At the GGA-PBEsol level, CaHfO6Pb2 in F-43m, No. 216 shows a median energy of the optical transitions of 6.007 eV.
According to GGA-PBEsol, Sr3MoO6 in C2/m (at 10 GPa) has a median energy of the optical transitions of 7.740 eV.
At the GGA-PBEsol level, BaS6SnSr4 in C2/m, No. 12 shows a median energy of the optical transitions of 4.979 eV.
According to r²SCAN, Hf2N2Se in P-3m1 has a median energy of the optical transitions of 5.855 eV and an energy relative to the P63/mmc structure of 14.30 meV/atom.
At the mTASK level, C5N4 in R3c shows a median energy of the optical transitions of 9.812 eV.
At the HSE level, BrI6Rb in R-3m, No. 166 (remark: doubtful) shows a median energy of the optical transitions of 3.748 eV.
According to r2SCAN+rVV10, Br5HfIK2 in I4mm, No. 107 has a median energy of the optical transitions of 7.883 eV.
According to r2SCANh, AsIrTe in Pca21, No. 29 (under uniaxial strain of -1.5% in the [010] direction) has a median energy of the optical transitions of 4.439 eV.
At the r2SCAN+D3(BJ) level, BiClSe in P21/m, No. 11 shows a median energy of the optical transitions of 4.550 eV.
According to BEEF-vdW, Ag3ZrF7 in R3m has a median energy of the optical transitions of 9.129 eV.
At the r2SCAN+D3(BJ) level, BBrH5N in Cmc21, No. 36 shows a median energy of the optical transitions of 10.04 eV.
At the GGA-PBEsol level, high-pressure clinoenstatite (MgO3Si) ((100) plane strained biaxially by +2%) shows a median energy of the optical transitions of 11.98 eV, an energy relative to the unstrained cell of 4.899 meV/atom and a mean in-plane stress, positive in tension of 3.766 GPa.
At the r²SCAN level, CaO8P2Ti in C2/m, No. 12 ((100) plane strained biaxially by +1.2%) shows a median energy of the optical transitions of 9.268 eV, an energy relative to the unstrained cell of 1.913 meV/atom and a mean in-plane stress, positive in tension of 2.461 GPa.
According to TASK, LaOS in Cmce, No. 64 has a median energy of the optical transitions of 8.461 eV.
At the MVS level, Cs3F6Sc in Fm-3m, No. 225 shows a median energy of the optical transitions of 14.47 eV.
According to r²SCAN, CaCl8SrZn2 in I-4, No. 82 has a median energy of the optical transitions of 9.925 eV.
At the TPSS level, Cd2MgO6W in P21/c, No. 14 shows a median energy of the optical transitions of 5.292 eV.
According to r²SCAN, LaInO3 in Pm-3m has a median energy of the optical transitions of 6.991 eV.
According to EV93, perovskite CdO3Ti in Pnma, No. 62 (under uniaxial strain of +0.8% in the [001] direction) has a median energy of the optical transitions of 4.989 eV.
At the TM level, Cd5S4Se in I4/m, No. 87 shows a median energy of the optical transitions of 4.529 eV.
According to rev-vdW-DF2, AuCl3 in P21/c, No. 14 has a median energy of the optical transitions of 3.812 eV.
At the GGA-PBEsol level, La3Cu3Sb4 in I-43d (+0.75% biaxial strain in the (110) plane) shows a median energy of the optical transitions of 2.067 eV, an energy relative to the unstrained cell of 1.348 meV/atom and a mean in-plane stress, positive in tension of 1.283 GPa.
According to HSE06+BSE, KN2Sb in Fd-3m, No. 227 has a median energy of the optical transitions of 4.897 eV.
At the GGA-PBEsol level, Cu2S4SiZn in Pmn21, No. 31 shows a median energy of the optical transitions of 5.388 eV.
At the r2SCAN+rVV10 level, GeO in P4/nmm, No. 129 shows a median energy of the optical transitions of 5.526 eV.
At the vdW-DF2 level, BaCuInS3 in Cmcm, No. 63 shows a median energy of the optical transitions of 4.407 eV.
According to GGA-PBEsol, AlHf2NbO8 in I-4m2, No. 119 (-2.4% biaxial strain in (001), no Poisson relaxation) has a median energy of the optical transitions of 8.326 eV, an energy relative to the unstrained cell of 21.90 meV/atom and a mean in-plane stress, positive in tension of -12.48 GPa.
According to GGA-PBEsol, AlB5N4P2 in R3, No. 146 has a median energy of the optical transitions of 6.718 eV.
According to OFR2, K2NiF4-type Ba2O4Zr has a median energy of the optical transitions of 8.177 eV.
According to GGA-PBEsol, CuAlS2 in Fdd2 has a median energy of the optical transitions of 5.934 eV.
At the r²SCAN level, CaO3Sn in R-3, No. 148 (sheared by +0.75% between the [1-100] and [11-20] axes) shows a median energy of the optical transitions of 9.594 eV, an energy relative to the unstrained cell of 0.151 meV/atom and a shear stress of 0.474 GPa.
At the GGA-PBEsol level, As2BaGeO8 in C2/m, No. 12 shows a median energy of the optical transitions of 9.476 eV.